Calculated properties

Crystal	Case	Theory	Remark	Result
am-InGaZnO$_4$	O atom (bonded to 2 In, 1 Ga and 1 Zn; 3.91 Å from the defect) at an O vacancy holding one H (charge +1; as H on metal; the missing O was bonded to 1 In, 1 Ga and 1 Zn; nearest metals In at 1.9 Å, Ga at 2.3 Å, Zn at 2.4 Å, In at 2.8 Å and In at 3.4 Å)	LAK on r2SCAN geometries	such values missed their lab check; a learned potential made the glass	C_Q (e²qQ/h) of ¹⁷O 2.53 MHz
amorphous SiO2 with 4.1 OH per nm²	reaction O-H* + RuO4 → O-RuO3(OH)* at a full inhibitor layer of butyl(dimethylamino)dimethylsilane (bound by SiMe2(nBu)(NMe2) + H* → SiC6H15* + C2H7N; 2.1 per nm²), 1.45 nm² cell	r2SCAN+rVV10	not checked against measurements; one patch of a glass that a learned potential made; the slab has a lower form	saddle-point energy relative to the isolated reactants 0.99 eV; activation barrier from the adsorbed state 1.59 eV; ΔE‡ shift of the TS level by the inhibitor (inhibited − uninhibited, best site on each) 0.35 eV; reaction energy to the adsorbed products, relative to the separated reactants 0.76 eV